{"formula": "Mg_i in amorphous Ru72B28", "case": "relaxed from the largest voids, mean over sites", "xc": "RPBE on r²SCAN geometries", "remark": "the same calculation in r2SCAN missed its lab check; a learned potential made the glass; other atoms move most in some hops; single hops understate the barrier to diffusion", "lowest single-hop migration barrier [eV]": 1.94}
{"formula": "gas-phase dissociative electron attachment e⁻ + YCl3(SMe2) → YCl3⁻ + Me2S", "xc": "CCSD(T)//ωB97X-D3(BJ)", "remark": "not checked against measurements", "E_th (thermochemical, 0 K) [eV]": -0.27}
{"formula": "the aqueous cleavage of the Si-N bond of Si(CH3)(NH2)2-NHSiH3 (a cluster model of SiCN) by H2PO4⁻", "case": "3 further explicit waters, etchant at 1 mol/L, associative path", "xc": "ωB97M-V/SMD//B3LYP-D4", "remark": "this method missed its lab check; the change with temperature is unreliable; probably overstates the barrier, as another protonated group would leave first; ωB97M-V's Si-N barriers are far below those from measured etch rates", "activation free energy at 80 °C (largest rise from the reactants or any earlier minimum, on or off the pathway) [kJ mol⁻¹]": 39.5, "log10 of the per-bond transition state theory rate in s⁻¹ at 80 °C in 1 M etchant": 7.0, "activation free energy at 160 °C (largest rise from the reactants or any earlier minimum, on or off the pathway) [kJ mol⁻¹]": 54.7, "log10 of the per-bond transition state theory rate in s⁻¹ at 160 °C in 1 M etchant": 6.4}
{"formula": "nickel at the coincidence-lattice interface of iridium (111) with the (0001) face of β-phase Si3N4", "case": "one solute atom per 1.60 nm², matched at 25:3 surface cells, rotated by 30°, Si3N4 strained by 3.2% and 3.2%", "xc": "RPBE", "remark": "the same calculation in r2SCAN missed its lab check; an idealized interface, with no sites tried inside the Si3N4; the fracture surfaces are metastable; includes a transfer of charge that parted faces wouldn't have", "Rice-Wang embrittlement energy per solute atom, signed negative for embrittlers and positive for cohesion enhancers, solute ending up on the Si3N4 fracture surface [eV]": 1.09}
{"formula": "N replacing O near the interface between an Al2O3 overlayer and Al0.25Ga0.75N(0001)", "case": "4.7 Å into the amorphous Al2O3 from interface 1, the Ga face, (0001), of Al0.25Ga0.75N against Al2O3, at a site bonded to 3 Al", "xc": "DFT-HSE06", "remark": "one site in one model", "net spin moment, q = 0 [μ_B]": 1, "d_min of the N atom (bond to Al, q = 0) [Å]": 1.853, "intrinsic atomic orbital (IAO) partial charge of N in charge state 0 [e]": -0.77, "Hirshfeld spin population of the most spin-polarized atom, N, charge state 0 [μ_B]": 0.74}
{"formula": "H-covered Si(001)-2×1, strained by +1.5% in its plane", "case": "neutral Pb atom on Si's site, 2.44 nm² cell", "xc": "RPBE//r²SCAN+rVV10", "remark": "r2SCAN+rVV10 missed its lab check", "segregation energy from layer 9 to layer 6, negative if favorable [eV]": -0.02}
{"formula": "α-cristobalite SiO2(101) with 4.9 single silanols per nm²", "case": "band of the torsion of OH bonded to Si (one mode per cell) at the reacting site after the step O-H* + HfCp2Cl2 → O-Hf(C5H5)2Cl* + HCl, 1.6 nm² cell", "xc": "r²SCAN+rVV10", "remark": "not checked against measurements; the product may have lower forms; less sure, as it couples to atoms that were held", "IR intensity per cell with the field normal to the surface [km/mol]": 0.8}
{"formula": "polar orthorhombic (Pca21) HfO2 with Sr on 6.25% of the cation sites and compensating vacancies on 3.12% of the O sites", "case": "clamped to the polar phase's (111) plane at -2% biaxial strain, in its own lowest orientation, one quasi-random Hf30Sr2O62 cell", "xc": "DFT (LDA)", "remark": "not checked against measurements", "energy relative to the polar orthorhombic Pca2_1 film [meV per formula unit]": 0.0}
{"formula": "reaction Ni(tmeda)Cl* → NiCl* + tmeda* on Ni/Si-terminated NiSi(010) (axes b < a < c)", "case": "tmeda: tetramethylethylenediamine", "xc": "harmonic transition-state theory on r²SCAN+rVV10//rev-vdW-DF2", "remark": "the same calculation in rev-vdW-DF2 missed its lab check on barriers; the saddle has no imaginary mode on a rigid slab; the surface itself rearranges", "200 °C forward rate constant, log10(k/s⁻¹)": 9.0, "300 °C forward rate constant, log10(k/s⁻¹)": 9.6, "400 °C forward rate constant, log10(k/s⁻¹)": 10.1, "log10 of the site-normalized backward rate constant in s⁻¹ at unit coverages, 300 °C": 7.1}
{"formula": "aqueous-phase reaction of F⁻ with SiH(SiH3)2-SiH3 (Si cluster model) that breaks the Si-Si bond", "case": "4 further explicit waters, etchant at 1 mol/L, associative path", "xc": "ωB97M-V/C-PCM//B3LYP-D4", "remark": "this method missed its lab check", "Gibbs free energy of the product complex relative to the separated reactants at 25 °C [kJ mol⁻¹]": -23.8}
{"formula": "the reaction SiH4* → SiH3* + H* on Si-terminated tetragonal WSi2(112) precovered with 14.5 O per nm²", "case": "1.24 nm² cell", "xc": "harmonic transition-state theory on rev-vdW-DF2", "remark": "this method missed its lab check on clean surfaces' barriers; the layer has a lower arrangement that the search missed; the barrier may be too high, as the path starts above the reactants' lowest state; the surface itself rearranges; the layer rearranges into a higher form than its reference, and a lower one may exist; may include a further rebuilding of the surface", "log10 of the reactive sticking coefficient at 300 °C, neglecting site blocking by the layer": -19.1}
{"formula": "monoclinic ZrO2", "sg": "P21/c, No. 14", "case": "Fe-for-Zr substitution, charge -1, 5 unpaired electrons, no free-carrier scattering, averaged over directions", "xc": "r²SCAN + T-matrix and Boltzmann transport", "remark": "this method missed its lab check on dopants that give free carriers; the defect's scattering is probably a little low; leaves out scattering by the defect's spin or reorientation; the host's anharmonic force constants fit less well than usual", "lattice contribution to the thermal conductivity at 300 K with 1 × 10¹⁷ defects per cm³ [W/(m·K)]": 10.8, "κ_ph (T = 300 K, n_def = 1 × 10¹⁸ cm⁻³) [W/(m·K)]": 10.7, "lattice thermal conductivity at 300 K for a defect concentration of 1 × 10¹⁹ cm⁻³ [W/(m·K)]": 10.6, "κ_latt(300 K) at a defect concentration of 1×10²⁰ cm⁻³ [W/(m·K)]": 9.20, "κ_L at 300 K with 1 × 10²¹ defects/cm³ [W/(m·K)]": 5.49}
{"formula": "single Au adatom at a close-packed step on the Nb(110) surface", "xc": "r²SCAN+rVV10", "remark": "the program warned about an electronic state; the slab's magnetism may be an artefact", "relative energy of the lower-edge step site (terrace = 0) [eV]": -0.403}
{"formula": "reaction Ir(MeCp)(chd)* → Ir(MeCp)* + chd* on Ir(211) precovered with 7.7 O per nm²", "case": "1.82 nm² cell, chd: 1,3-cyclohexadiene", "xc": "rev-vdW-DF2", "remark": "this method missed its lab check on clean surfaces' barriers; the barrier may be far too high, as the path may not begin at the reactant's lowest pose; DFT didn't follow the whole path; it binds differently on the clean surface; the clean surface's value is doubtful", "transition-state energy relative to that on the clean surface, both referenced to the gas phase [eV]": 3.02}
{"formula": "amorphous Ga-Zn oxide (Ga:Zn = 1:1)", "case": "O atom (bonded to 2 Ga and 1 Zn at 1.86 to 2.01 Å), defect-free, quenched sample 3", "xc": "r²SCAN with semicore states", "remark": "such values missed their lab check; a learned potential made the glass", "¹⁷O NMR quadrupolar coupling parameter C_Q [MHz]": -4.94}
{"formula": "clean Al(110) + 1.1 F/nm²", "case": "recoil ejection of AlF from the surface, kick along the outward normal to the group AlF as a whole, which has 7 Al-Al bonds to the surface and whose Al lies 1.68 Å below the highest atom, 0.90 nm² cell at 0 K, one trajectory after a recoil of 2.492 eV", "xc": "r²SCAN molecular dynamics", "height gain of the AlF after 16.52 fs [Å]": 0.52, "height gain of the AlF after 35.39 fs [Å]": 1.04, "height gain of the AlF after 58.28 fs [Å]": 1.56, "height gain of the AlF after 84.43 fs [Å]": 2.03, "height gain of the AlF after 120.39 fs [Å]": 2.53}
{"formula": "amorphous In-Ga-O with In:Ga = 1:5", "case": "O atom (bonded to 1 In and 2 Ga; 3.24 Å from the defect) at interstitial H (charge -1; as a hydroxyl; nearest metals Ga at 2.4 Å, Ga at 2.5 Å, In at 2.6 Å, Ga at 3.0 Å and Ga at 3.1 Å)", "xc": "HSE06 on r²SCAN geometries", "remark": "such values missed their lab check; a learned potential made the glass; metals trap two of the electrons, and in HSE06 such forms are almost never as stable as charge +1", "¹⁷O NMR quadrupolar coupling parameter C_Q [MHz]": 5.56}
{"formula": "hydroxylated rutile SnO2(110), with 4.7 terminal OH and 4.7 bridging OH per nm²", "case": "ordered monolayer of the aminosilane C22H49NSi (O-H* + R-SiMe2(NMe2) → O-SiMe2R* + HNMe2, R = octadecyl), 3.11 molecules per nm², 2 per cell", "xc": "rev-vdW-DF2", "remark": "this kind of calculation missed its lab check; sensitive to the slab's thickness; such tilts were far too large", "average chain tilt angle with respect to the surface normal [deg]": 55}
{"formula": "pre-reactive complex for the protonolysis reaction MoO(CH3O)3Cl + CH3OH → MoO(CH3O)4 + HCl in the gas phase", "case": "singlet", "xc": "r²SCAN-D4//ωB97X-D3(BJ)", "remark": "not checked against measurements", "ΔH_298 with respect to the isolated reactants [kJ mol⁻¹]": -50.7}
{"formula": "alpha-CaF2", "case": "O-for-F substitution, net spin 1 μB at charge 0 and 0 μB at charge -1", "xc": "HISS", "remark": "this method missed its lab check", "(−1/0) thermodynamic transition level above the valence band edge [eV]": 5.19, "(−1/0) thermodynamic transition level below the conduction band edge [eV]": 5.41}
{"formula": "As2Se3 glass", "case": "reaction As-Se + H2 → As-H + H-Se of one molecule with one As-Se bond, at one 2.52 Å bond picked for a low product, with the attacked As bonded to 3 Se, and the leaving Se to 2 As at an angle of 87° to the bond, with the molecule beside it, before it reacts", "xc": "r²SCAN+rVV10", "remark": "a learned potential made the glass", "distance between the attacked As and the leaving Se [Å]": 2.51, "r(As_attacked–H_mol) for the molecule's attacking atom [Å]": 5.39, "distance between the molecule's attacking and transferred hydrogen atoms [Å]": 0.75, "Se(leaving)–H(transferred) distance [Å]": 4.35}
{"formula": "an O vacancy near the interface of amorphous ZrO2 on amorphous SiO2", "case": "0.6 Å into the amorphous ZrO2 from interface 2, at a site bonded to 1 Si + 2 Zr, Fermi level at the VBM of amorphous ZrO2, against O2 molecules", "xc": "DFT-r2SCAN", "remark": "one site in one model; the defect moves or rebonds away from this site; a lower structure may be missing; not checked against measurements", "ΔH_f (q = +2) [eV]": -1.00}
{"formula": "Ti3AlC(001)/m-HfO2(001)/Ti3AlC(001) stack", "case": "O atom (bonded to 4 Hf at 2.11 to 2.37 Å; 3.7 Å from the defect's centre; 4.3 Å into the monoclinic HfO2(001) from the electrode's outer plane) at H on O's site (1.6 Å into the monoclinic HfO2(001) from the electrode's outer plane) in a stack", "xc": "r²SCAN ΔSCF", "remark": "atoms' shifts narrowly missed their lab check; one small model of the interface; the stack's own moments are left out", "O 1s core-level shift relative to the same atom in the defect-free structure [eV]": -0.38}
{"formula": "bare 4H-SiC(11-20)", "case": "O atom (bonded to C, and to Si of the surface) of intact adsorbed acetylacetone (enol), coverage 0.93 per nm²", "xc": "r²SCAN+rVV10", "remark": "at best metastable, as a reacted form is lower", "internuclear distance of the oxygen-carbon bond [Å]": 1.41, "bond length between adsorbate O and surface Si [Å]": 1.67, "height along the surface normal, measured from the adsorbate-free slab's topmost heavy atom [Å]": 1.1}
{"formula": "ZrCp(NMe2)3 adsorbed on bare θ-TaN(0001), ending in Ta", "case": "coverage 1.12 per nm², intact", "xc": "rev-vdW-DF2", "remark": "the same calculation in r2SCAN+rVV10 missed its lab check; partly dissociated, with a bond stretched by over 18%; the surface is metastable, as it has a lower form; at best metastable, as a reacted form is lower in r2SCAN+rVV10", "energy of adsorption, negative when adsorption is favorable [eV]": -4.71}
{"formula": "InP", "sg": "F-43m, No. 216", "case": "ordered alloy with silicon at a site fraction x = 1/8 on the indium sublattice, neutral In7SiP8 cell of symmetry F-43m, in shear on (111) along [11-2], other stresses relaxed", "xc": "DFT-r2SCAN", "shear stress (true) at 21% applied shear strain [GPa]": 2.72, "shear stress (true) at 24.5% applied shear strain [GPa]": 3.07, "shear stress (true) at 28% applied shear strain [GPa]": 3.35, "shear stress (true) at 31.5% applied shear strain [GPa]": 3.53, "shear stress (true) at 35% applied shear strain [GPa]": 3.62, "shear stress (true) at 37.1% applied shear strain [GPa]": 3.63}
{"formula": "bare Ta(110)", "case": "surface Ta atom (bonded to H and 10 Ta, and to Si of the adsorbate; 0.1 Å above the adsorbate-free surface's top heavy atom; one of 2 alike) beside the adsorbed product of the step SiH2Cl2 → SiH2Cl* + Cl*, coverage 0.81 per nm²", "xc": "r²SCAN ΔSCF on r²SCAN+rVV10 geometries", "remark": "its lab check passed, but had no case like this; the product may have lower forms", "Ta 4f7/2 BE (vs. E_F, one-point calibration to experiment) [eV]": 21.84, "binding energy offset of the tantalum 4f7/2 photoemission peak from the substrate's own peak [eV]": 0.27, "initial-state contribution to the substrate-referenced tantalum 4f7/2 binding-energy shift [eV]": 0.31, "Ta 4f7/2 final-state shift vs. the substrate line [eV]": -0.04}
{"formula": "subsurface P_i in Rh(100)", "case": "1.7 P atoms/nm², most stable site 2.15 to 4.3 Å deep", "xc": "RPBE on rescaled rev-vdW-DF2 geometries", "remark": "the same calculation in rev-vdW-DF2 missed its lab check on pure metals; a host atom moved far off its site", "E_abs = E(host + P) − E(host) − [E(PH3, gas) − 3/2 E(H2, gas)] [eV]": 0.25, "energy with respect to surface-adsorbed P [eV]": 2.75}
{"formula": "fourth transition state in the aqueous cleavage of the Ge-O bond of Ge(OH)F2-OSiH3 (a cluster model of SiGe's oxide) by HF with H3O⁺", "case": "3 further explicit waters, etchant at 1 mol/L, its parts already together, associative path; at this point: Ge-O breaks", "xc": "B3LYP-D4/C-PCM", "interatomic distance r(Ge-O) for the bond to the departing group [Å]": 2.794, "magnitude of the imaginary wavenumber [cm-1]": 56}
{"formula": "monoclinic HfO2", "sg": "P21/c, No. 14", "case": "Mn-for-Hf substitution, charge -2, 5 unpaired electrons, no free-carrier scattering, averaged over directions", "xc": "PBEsol (partly with r²SCAN force constants) + T-matrix and Boltzmann transport", "remark": "the same calculation in r2SCAN missed its lab check on dopants that give free carriers; the defect's scattering is probably a little low; leaves out scattering by the defect's spin or reorientation; the host's anharmonic force constants fit less well than usual", "lattice contribution to the thermal conductivity at 300 K with 1 × 10¹⁷ defects per cm³ [W/(m·K)]": 13.1, "κ_ph (T = 300 K, n_def = 1 × 10¹⁸ cm⁻³) [W/(m·K)]": 13.1, "lattice thermal conductivity at 300 K for a defect concentration of 1 × 10¹⁹ cm⁻³ [W/(m·K)]": 12.9, "κ_latt(300 K) at a defect concentration of 1×10²⁰ cm⁻³ [W/(m·K)]": 11.3, "κ_L at 300 K with 1 × 10²¹ defects/cm³ [W/(m·K)]": 6.33}
{"formula": "polar Pca2₁ ZrO2 containing Ho on 18.8% of cation sites together with compensating O-site vacancies on 4.69% of O sites", "case": "stress-free, one quasi-random Zr26Ho6O61 cell", "xc": "r²SCAN+rVV10", "remark": "not checked against measurements; the polar phase is strongly distorted; a more distorted form of the stress-free polar phase is lower", "a-axis lattice constant [Å]": 5.240, "lattice constant b [Å]": 5.128, "lattice parameter c [Å]": 5.163}
{"formula": "am-InGaZnO4 with a surface OH concentration of 6.9 per nm²", "case": "C atom (in C12H33HfN4; bonded to 2 H, N and C; one of 4 alike) of reacted Hf(NEtMe)4 (turned into C12H33HfN4 (with H from the slab, on Ga and O)), coverage 0.43 per nm²", "xc": "r²SCAN ΔSCF on r²SCAN+rVV10 geometries", "remark": "not checked against measurements; one small patch, and a learned potential made the glass; the surface is metastable, as it has a lower form; other products may be lower", "ΔBE(C 1s) vs. gas-phase TEMAHf (reference C bonded to 2 H, N and C) [eV]": -0.52, "C 1s initial-state shift vs. C bonded to 2 H, N and C in gas-phase Hf(NEtMe)4 [eV]": 0.27, "final-state term of the C 1s CLS (total minus initial-state part) relative to C bonded to 2 H, N and C in gaseous TEMAH [eV]": -0.79}